| Crystal | Theory | Remark | Radius of the largest interstitial hole, to the nearest nucleus [Å] |
|---|---|---|---|
| Σ49 (9-14)[11-2] symmetric tilt grain boundary in bcc Nb | r²SCAN | a lower structure may exist; may depend on the cell's size | 2.22 |